Calculated properties

We ran r²SCAN, at 0 K, by one route on Hf4SrBa3O12 (space group I4/mmm, tetragonal) and found that its spontaneous polarization Ps is 0 μC/cm².

We ran r²SCAN, at 0 K, by one route on Sr3WO6 (tristrontium tungstate) (space group Cc, monoclinic) and found that its spontaneous polarization Ps is 7.6 μC/cm².